At the r²SCAN+rVV10 level, the etch step *Al + *NH2 + HCl(g) → *Al-Cl + NH3(g) (HCl turning NH2 into NH3; once the site has reacted with 1 HCl) on OH- and H-covered (10-10) face of AlN (one OH on each topmost aluminum, one H on each topmost nitrogen) (0.93 nm² cell) (remark: not checked against measurements; the surface is metastable, as it has a lower form) shows an E_ads = E(surface + reactant) − E(surface) − E(reactant) of -0.49 eV. At the HSE06-D3(BJ)//r²SCAN+rVV10 with a ωB97M-V cluster correction level, the etch step (*Ge)(*GeH)2GeH + HBr(g) → (*GeH)2GeHBr + *GeH (HBr breaking the Ge-Ge back bond) on H-Ge(110) surface with each top Ge atom singly terminated (1.36 nm² cell) (remark: not checked against measurements) shows an E_ads = E(surface + reactant) − E(surface) − E(reactant) of -0.14 eV and a reaction energy from separated reactants to product of -0.24 eV. According to HSE06-D3(BJ)//r²SCAN+rVV10, the reaction Si-H* + Al(iBu)3 → Si-Al(iBu)2* + isobutane (ligand exchange on a hydrogen-ended surface) on (2×1) dimer reconstruction of silicon (100) bearing one chemisorbed hydrogen atom on each dimer atom (1.18 nm² cell) (remark: not checked against measurements) has an E(pre-reaction complex) − E(surface) − E(gas-phase reactant) of -1.01 eV, a reaction energy from separated reactants to separated products of -1.20 eV, a reaction energy from isolated reactants to adsorbed products (before desorption) of -1.52 eV and an energy required to desorb the gaseous product of 0.32 eV. At the RPBE//r²SCAN+rVV10 level, the reaction O-ZnCl* + H2O → O-Zn(OH)* + HCl (co-reactant's ligand exchange; following O-H* + ZnCl2 → O-ZnCl* + HCl; the grafted Zn is bonded to one O and one OH of the surface) on rutile SnO2(110), hydroxylated with 4.7 terminal OH/nm² and 4.7 bridging OH/nm² (1.29 nm² cell) (remark: not checked against measurements; sensitive to the slab's thickness) shows an adsorption energy before reaction, E(adsorbed) − E(separated) of -0.52 eV and a ΔE_rxn from the separated reactants to the separated products, at the most favourable site found of 1.08 eV. According to RPBE//r²SCAN+rVV10, the reaction O-Ni(acac)* + H2O → O-Ni(OH)* + Hacac (co-reactant's ligand exchange; following O-H* + Ni(acac)2 → O-Ni(acac)* + Hacac; the grafted Ni is bonded to one O and one OH of the surface) on α-cristobalite SiO2(101) with 4.9 single silanols per nm² (1.63 nm² cell) (remark: not checked against measurements) has an adsorption energy before reaction, E(adsorbed) − E(separated) of -0.23 eV, a reaction energy from separated reactants to separated products of 1.13 eV and a ΔE_rxn from the separated reactants to the separated products, at the most favourable site found of 0.48 eV. At the rev-vdW-DF2//r²SCAN+rVV10 level, the ligand transfer F* + Al(C2H5)3 → C2H5* + AlF(C2H5)2, which hands C2H5 to a top Zr atom (originally bonded to 6 F) on β-ZrF4 (-111) surface (1.80 nm² cell) (remark: not checked against measurements) shows an E_ads of the reactant prior to reaction (more negative = stronger binding) of -0.77 eV, a reaction energy from the separated reactants to the separated products of 0.17 eV, a reaction energy from the separated reactants to the adsorbed products, before desorption of -0.60 eV and an energy change on desorption of the gaseous product of 0.78 eV. According to rev-vdW-DF2//r²SCAN+rVV10, the ligand transfer F* + Al(CH3)3 → CH3* + AlF(CH3)2, which hands CH3 to a top In atom (originally bonded to 3 O and 3 F; already with 2 CH3 in place of as many F; already 2.7 Å from its original site) on fluorinated In2O3(111) surface of the bixbyite phase at a F coverage of 3.4 nm⁻² (1.78 nm² cell) (remark: not checked against measurements; the reagent may bind far more strongly at the surface's O) has an E_ads of the reactant prior to reaction (more negative = stronger binding) of -1.53 eV. According to rev-vdW-DF2//r²SCAN+rVV10, the etch step (*N)2(*NH)SiF + HBr(g) → (*N)2SiBrF···*NH2 (HBr adding across the Si-N back bond (to *NH)) on β-Si3N4(0001) surface with 6.0 NH2 and 6.0 NH groups per nm² (1.50 nm² cell) (remark: not checked against measurements; a proton is already shared or passed in the adsorbed state) has an E_ads of the reactant prior to reaction (more negative = stronger binding) of -1.11 eV. At the ωB97M-V//r²SCAN+rVV10 level, the etch step NF3(g) → 2 F (each on 1 Hf) + NF (on 1 O), with the surface's Hf-O parted (NF3 breaking its N-F bond) on bare a-HfO2 slab (1.19 nm² cell) (remark: not checked against measurements; one patch of a glass that a learned potential made) shows an E_ads of the reactant prior to reaction (more negative = stronger binding) of -0.58 eV and a reaction energy from the separated reactants to the product of -5.04 eV. According to rev-vdW-DF2//r²SCAN+rVV10, the reaction AlMe3 → AlMe2* + Me* (dissociative adsorption) on unpassivated InAs(110) surface (1.57 nm² cell) (remark: not checked against measurements) has an adsorption energy before reaction, E(adsorbed) − E(separated) of -0.99 eV, a reaction energy relative to the separated reactants of -0.81 eV and an energy of reaction from isolated reactants to product, at the best site identified of -0.85 eV. According to RPBE//r²SCAN+rVV10, the reaction SiMe3(NMe2) → SiMe3* + NMe2* (dissociative adsorption) on bare Ti(0001) surface (1.19 nm² cell) (remark: not checked against measurements; its electronic state is in doubt; may bind too weakly, as it quenches the slab's magnetism in r2SCAN+rVV10; r2SCAN+rVV10's magnetism here may be an artefact) has an adsorption energy before reaction, E(adsorbed) − E(separated) of 0.26 eV. At the RPBE//r²SCAN+rVV10 level, the etch step *Ga + *NH2 + HF(g) → *Ga-F + NH3(g) (HF turning NH2 into NH3; once the site has reacted with 1 HF) on NH2- and H-covered (10-10) face of GaN (one NH2 on each topmost gallium, one H on each topmost nitrogen) (0.99 nm² cell) (remark: not checked against measurements) shows an E_ads = E(surface + reactant) − E(surface) − E(reactant) of -0.34 eV, a reaction energy from separated reactants to separated products of -0.75 eV, an overall reaction energy at the best site identified (reactants and products both separated) of -1.24 eV and a reaction energy from separated reactants to adsorbed products of -0.04 eV. According to rev-vdW-DF2//r²SCAN+rVV10, the reaction CoCp2 → Co(C5H5)* + C5H5* (dissociative adsorption) on unpassivated TiN(100) surface (1.16 nm² cell) (remark: not checked against measurements; its electronic state is in doubt) has an adsorption energy before reaction, E(adsorbed) − E(separated) of -0.79 eV and a reaction energy relative to the separated reactants of -1.82 eV. At the r²SCAN+rVV10 level, the etch step CH3F(g) → CH3 (on 1 O) + F (on 3 La), with the surface's La-O formed (CH3F breaking its C-F bond) on bare hexagonal La2O3(0001) (1.20 nm² cell) (remark: not checked against measurements) shows an E_ads = E(surface + reactant) − E(surface) − E(reactant) of -0.43 eV and a reaction energy from separated reactants to product of -1.61 eV. At the r²SCAN+rVV10 level, the reaction Si2Cl6 → SiCl3* + SiCl3* (dissociative adsorption; SiCl3 = trichlorosilyl) on bare (0001) surface of α-Al2O3 (1.37 nm² cell) (remark: not checked against measurements) shows an adsorption energy before reaction, E(adsorbed) − E(separated) of -1.01 eV and a reaction energy relative to the separated reactants of -2.43 eV. According to rev-vdW-DF2//r²SCAN+rVV10, the reaction SiH4 → SiH3* + H* (dissociative adsorption) on bare Co(0001) surface (0.84 nm² cell) (remark: not checked against measurements) has an adsorption energy before reaction, E(adsorbed) − E(separated) of -1.84 eV, a reaction energy relative to the separated reactants of -2.04 eV and an energy of reaction from isolated reactants to product, at the best site identified of -2.09 eV. At the RPBE//r²SCAN+rVV10 level, the reaction InMe3 → InMe2* + Me* (dissociative adsorption) on bare rutile TiO2(110) (1.15 nm² cell) (remark: not checked against measurements; sensitive to the slab's thickness) shows an adsorption energy before reaction, E(adsorbed) − E(separated) of 0.37 eV, a reaction energy relative to the separated reactants of 0.09 eV and an energy of reaction from isolated reactants to product, at the best site identified of -0.11 eV. At the HSE06-D3(BJ)//r²SCAN+rVV10 level, the ligand transfer F* + SiF3Cl → Cl* + SiF4, which hands Cl to a top Zn atom (originally bonded to 4 F and 1 O) on fluorinated wurtzite ZnO(10-10), with 11.9 F per nm² (1.34 nm² cell) (remark: not checked against measurements; the surface is metastable, as it has a lower form) shows an E_ads of the reactant prior to reaction (more negative = stronger binding) of -0.22 eV and an E_rxn for the most stable form of the surface found, isolated reactants to isolated products of -1.19 eV.